Simulation summary

According to DFT-LDA, rutile TiO2 with 4 interstitial H and 1 Ti vacancy in 8 formula units (lowest-energy arrangement identified, unstressed, P1, a ≤ b in the ideal rutile setting, single-domain constant-strain response at 0 K) (remark: the same calculation in r2SCAN+rVV10 missed its lab check; undoped rutile TiO2 comes out much too soft) has a directionally averaged static relative permittivity εr of 74.8, a static k-value in the a direction of 72.4, a static relative permittivity along the b axis of 83.3 and a static dielectric constant along c of 68.7.
According to DFT (PBEsol), tetragonal (P42/nmc) ZrO2 with Gd on 6.25% of the cation sites and compensating vacancies on 1.56% of the O sites (clamped to the polar phase's (001) plane at -2% biaxial strain, in its own lowest orientation, one quasi-random Zr30Gd2O63 cell) (remark: the same calculation in r2SCAN+rVV10 missed its lab check) has a one third of the trace of the static dielectric tensor at fixed strain of 37.1, a clamped static out-of-plane κ for a fourfold axis lying in the film plane of 44.5, a lowest principal low-frequency permittivity at constant strain, electronic plus ionic of 23.2, a middle eigenvalue of the static dielectric tensor at fixed strain of 41.3 and a largest eigenvalue of the static dielectric tensor at fixed strain of 46.6.
At the DFT (PBEsol) level, rutile TiO2 ((001) film clamped to the lattice of SnO2, space group I-4, the ideal rutile cell's axes a ≤ b, single domain at 0 K and fixed strain) (remark: the same calculation in r2SCAN+rVV10 missed its lab check; undoped rutile TiO2 comes out much too soft) shows a directionally averaged static relative permittivity εr of 103, an out-of-plane static dielectric constant of 155, a static k-value in the a direction of 77.4, a static relative permittivity along the b axis of 77.4 and a static dielectric constant along c of 155.
According to DFT-LDA, P42/nmc HfO2 containing 6.25 cation% La, compensating O vacancies on 1.56% and further uncompensated O vacancies on 1.56% of the O sites (σ = 0, single SQS configuration, Hf30La2O62) (remark: the same calculation in r2SCAN+rVV10 missed its lab check; the tetragonal cell is distorted, and is tetragonal only on average) has a one third of the trace of the static dielectric tensor at fixed strain of 30.9, a lowest principal low-frequency permittivity at constant strain, electronic plus ionic of 23.5, a middle eigenvalue of the static dielectric tensor at fixed strain of 29.7 and a largest eigenvalue of the static dielectric tensor at fixed strain of 39.4.
According to HSE06 hybrid DFT, the P21/c monoclinic phase of ZrO2 with Sc dopants on 6.25% of cation sites and Nb co-dopants on 6.25% (σ = 0, single SQS configuration, Zr28Sc2Nb2O64) has a one third of the trace of the static dielectric tensor at fixed strain of 20.1, a lowest principal low-frequency permittivity at constant strain, electronic plus ionic of 16.6, a middle eigenvalue of the static dielectric tensor at fixed strain of 21.0 and a largest eigenvalue of the static dielectric tensor at fixed strain of 22.7.
At the r2SCAN meta-GGA level, monoclinic (P21/c) HfO2 with Ba on 6.25% of the cation sites and Mo on 6.25% of the cation sites (stress-free, one quasi-random Hf28Ba2Mo2O64 cell) shows a one third of the trace of the static dielectric tensor at fixed strain of 23.2, a lowest principal low-frequency permittivity at constant strain, electronic plus ionic of 18.1, a middle eigenvalue of the static dielectric tensor at fixed strain of 23.9 and a largest eigenvalue of the static dielectric tensor at fixed strain of 27.6.
At the r2SCAN+rVV10 with PBEsol's Born charges and ε∞ level, rutile-structured TiO2 with V-for-Ti and N-for-O substitutions (2 and 2, respectively, per 8-f.u. supercell) (lowest-energy arrangement identified, unstressed, P1, a ≤ b in the ideal rutile setting, single-domain constant-strain response at 0 K) (remark: this method missed its lab check; the cell is polar, so this may be a frozen ferroelectric's response; undoped rutile TiO2 comes out much too soft) shows a directionally averaged static relative permittivity εr of 87.8, a static k-value in the a direction of 82.7, a static relative permittivity along the b axis of 74.4 and a static dielectric constant along c of 106.
According to DFT (PBEsol), tetragonal P42/nmc ZrO2 with Si substituting 6.25% of the cations (in-plane cell vectors of the polar phase's (111) plane scaled by -2% biaxial strain, own orientation of lowest energy, one special quasi-random Zr30Si2O64 cell) (remark: the same calculation in r2SCAN+rVV10 missed its lab check; functionals disagree widely) has a one third of the trace of the static dielectric tensor at fixed strain of 215.7, a static κ normal to the film at fixed strain, fourfold axis about 55° off the film normal of 362.2, a lowest principal low-frequency permittivity at constant strain, electronic plus ionic of 20.8, a middle eigenvalue of the static dielectric tensor at fixed strain of 40.2 and a largest eigenvalue of the static dielectric tensor at fixed strain of 585.9.
At the DFT (PBEsol) level, P42/nmc-phase Hf0.5Zr0.5O2 with 12.5% La and 6.25% Si cation substitution, compensated by vacancies on 3.12% of the O sites (σ = 0, single SQS configuration, Hf13Zr13La4Si2O62) (remark: the same calculation in r2SCAN+rVV10 missed its lab check; the tetragonal cell is distorted, and is tetragonal only on average) shows a one third of the trace of the static dielectric tensor at fixed strain of 27.0, a lowest principal low-frequency permittivity at constant strain, electronic plus ionic of 25.0, a middle eigenvalue of the static dielectric tensor at fixed strain of 26.7 and a largest eigenvalue of the static dielectric tensor at fixed strain of 29.2.
According to r2SCAN+rVV10 with PBEsol's Born charges and ε∞, the rutile phase of TiO2 ((101) film strained 50% of the way to the lattice of WO2, space group P1, the ideal rutile cell's axes, single domain at 0 K and fixed strain) (remark: this method missed its lab check; its symmetry isn't settled; undoped rutile TiO2 comes out much too soft) has a directionally averaged static relative permittivity εr of 220, an out-of-plane static dielectric constant of 214, a static k-value in the a direction of 150, a static relative permittivity along the b axis of 177 and a static dielectric constant along c of 333.
According to DFT (PBEsol), polar orthorhombic (Pca21) HfO2 with Mg on 3.12% of the cation sites and compensating vacancies on 1.56% of the O sites ((001) film at -2% biaxial strain, one quasi-random Hf31MgO63 cell) (remark: not checked against measurements) has a one third of the trace of the static dielectric tensor at fixed strain of 20.6, a through-thickness static dielectric constant at fixed strain of 21.9, a tr(ε∞)/3 of 5.07, a static dielectric tensor component ε11 at fixed strain, with 1 along the long axis a of 18.3, a clamped static relative permittivity along b of 21.7 and a static dielectric tensor component ε33 at fixed strain, with 3 along the polar axis c of 21.9.
At the r2SCAN+rVV10 level, HfO2 with the monoclinic P21/c structure and 6.25% cationic substitution by Si (in-plane cell vectors of the polar phase's (111) plane scaled by -2% biaxial strain, own orientation of lowest energy, one special quasi-random Hf30Si2O64 cell) (remark: not checked against measurements; the monoclinic phase is strongly distorted) shows a one third of the trace of the static dielectric tensor at fixed strain of 20.6, a clamped out-of-plane static permittivity, long axis ≈55° and twofold axis ≈55° from the film normal, normal within its acute angle of 18.9, a tr(ε∞)/3 of 4.50, a lowest principal low-frequency permittivity at constant strain, electronic plus ionic of 14.8, a middle eigenvalue of the static dielectric tensor at fixed strain of 20.3 and a largest eigenvalue of the static dielectric tensor at fixed strain of 26.9.